Simulation summary

crystal, space group, system, method, remark, result
perovskite potassium magnesium fluoride, Pm-3m, electron carriers, HSE06+SOC, -, peak τ-scaled power factor σS²/τ at 300 K 3.0 ×10¹⁰ W/(m K² s); peak τ-scaled power factor σS²/τ at 600 K 8.4 ×10¹⁰ W/(m K² s); peak τ-scaled power factor σS²/τ at 900 K 15 ×10¹⁰ W/(m K² s)
PdPtS2, Pmmm, electrons, HSE06+SOC, -, peak τ-scaled power factor σS²/τ at 300 K under the constraint abs(S) ≥ 100 μV K⁻¹ 7.9 ×10¹⁰ W/(m K² s)
SrSi2O5, Cmce, holes, r2SCAN+SOC, -, peak τ-scaled power factor σS²/τ at 300 K 11 ×10¹⁰ W/(m K² s); peak τ-scaled power factor σS²/τ at 600 K 18 ×10¹⁰ W/(m K² s); peak τ-scaled power factor σS²/τ at 900 K 27 ×10¹⁰ W/(m K² s)
Cd3ZnSe4, P-43m, electron carriers, HSE06+SOC, -, peak τ-scaled power factor σS²/τ at 300 K 1.4 ×10¹⁰ W/(m K² s); peak τ-scaled power factor σS²/τ at 600 K 3.7 ×10¹⁰ W/(m K² s); peak τ-scaled power factor σS²/τ at 900 K 6.7 ×10¹⁰ W/(m K² s)
LaY7O12, I212121, electrons, HSE06+SOC, -, peak τ-scaled power factor σS²/τ at 300 K 3.0 ×10¹⁰ W/(m K² s); peak τ-scaled power factor σS²/τ at 600 K 8.0 ×10¹⁰ W/(m K² s); peak τ-scaled power factor σS²/τ at 900 K 13 ×10¹⁰ W/(m K² s)
Ag3VSeS3, R3m, electron carriers, r2SCAN+SOC, "The undoped crystal's own electrons and holes change the coefficient by 10 μV/K or more up to 10¹⁸ per cm³ at 600 K and up to 10²⁰ at 900 K, and the second set's often at heavier doping and lower temperature too. Those values, of which some even have their sign reversed, hang on the gap, and on giving electrons and holes the same relaxation time. r2SCAN usually makes a gap too narrow. HSE06 gives these bands a gap of 1.67 eV; The electrons are so heavy that they may hop rather than move in bands, which the calculation assumes", peak τ-scaled power factor σS²/τ at 300 K 26 ×10¹⁰ W/(m K² s); peak τ-scaled power factor σS²/τ at 600 K 28 ×10¹⁰ W/(m K² s); peak τ-scaled power factor σS²/τ at 900 K 25 ×10¹⁰ W/(m K² s)
Na2Mg(SO3)2·2H2O, P-1, holes, r2SCAN+SOC, "The holes are so heavy that they may hop rather than move in bands, which the calculation assumes", peak τ-scaled power factor σS²/τ at 300 K 3.8 ×10¹⁰ W/(m K² s); peak τ-scaled power factor σS²/τ at 600 K 2.9 ×10¹⁰ W/(m K² s); peak τ-scaled power factor σS²/τ at 900 K 3.7 ×10¹⁰ W/(m K² s)
LaYO3 (lanthanum yttrium oxide), Ibca, electron carriers, r2SCAN+SOC, -, peak τ-scaled power factor σS²/τ at 300 K 3.3 ×10¹⁰ W/(m K² s); peak τ-scaled power factor σS²/τ at 600 K 7.9 ×10¹⁰ W/(m K² s); peak τ-scaled power factor σS²/τ at 900 K 11 ×10¹⁰ W/(m K² s)
AgTaS3, Cmcm, electron carriers, r2SCAN+SOC, "The undoped crystal's own electrons and holes change the coefficient by 10 μV/K or more up to 10¹⁹ per cm³ at 300 K, up to 10²⁰ at 600 K and up to 10²⁰ at 900 K, and the second set's often at heavier doping and lower temperature too. Those values, of which some even have their sign reversed, hang on the gap, and on giving electrons and holes the same relaxation time. r2SCAN usually makes a gap too narrow. HSE06 gives these bands a gap of 0.41 eV", peak τ-scaled power factor σS²/τ at 300 K under the constraint abs(S) ≥ 100 μV K⁻¹ 2.6 ×10¹⁰ W/(m K² s); peak τ-scaled power factor σS²/τ at 600 K under the constraint abs(S) ≥ 100 μV K⁻¹ 8.2 ×10¹⁰ W/(m K² s); peak τ-scaled power factor σS²/τ at 900 K under the constraint abs(S) ≥ 100 μV K⁻¹ 19 ×10¹⁰ W/(m K² s)
CaZnOSe, P63mc, electrons, r2SCAN+SOC, -, peak τ-scaled power factor σS²/τ at 300 K 2.0 ×10¹⁰ W/(m K² s); peak τ-scaled power factor σS²/τ at 600 K 5.3 ×10¹⁰ W/(m K² s); peak τ-scaled power factor σS²/τ at 900 K 9.6 ×10¹⁰ W/(m K² s)
Ca3La4O9, R3, electron carriers, r2SCAN+SOC, -, peak τ-scaled power factor σS²/τ at 300 K 3.1 ×10¹⁰ W/(m K² s); peak τ-scaled power factor σS²/τ at 600 K 6.9 ×10¹⁰ W/(m K² s); peak τ-scaled power factor σS²/τ at 900 K 8.9 ×10¹⁰ W/(m K² s)
LiYbAlF6, P-31c, electron carriers, HSE06+SOC, -, peak τ-scaled power factor σS²/τ at 300 K 3.0 ×10¹⁰ W/(m K² s); peak τ-scaled power factor σS²/τ at 600 K 9.2 ×10¹⁰ W/(m K² s); peak τ-scaled power factor σS²/τ at 900 K 17 ×10¹⁰ W/(m K² s)